DFT results

Q: What does r2SCAN+rVV10 give for tetragonal Th3ON2Te2 (space group P-4m2, no. 115)?
A: The D_calc is 9.35 g/cm³, the energy above the lowest-energy combination of other phases is 10 meV per atom and the cohesion energy is 6.93 eV/atom.